Calculated properties

| Formula | Method | Result |
|---|---|---|
| Fd-3m C(111) on R-3m Bi2GeTe4(0001) | r2SCAN+rVV10 | smallest cross-interface atomic separation 2.46 Å |
| cubic AcH2(110) on top of rhombohedral double perovskite Ba2BiSbO6(11-20) | r2SCAN+rVV10 | smallest cross-interface atomic separation 2.42 Å; interfacial dipole energy -1.08 eV |